DFT results

monoclinic PbCdTe2O6 (#6); MACE-MPA-0 (machine-learned potential); heat of formation -1.20 eV atom⁻¹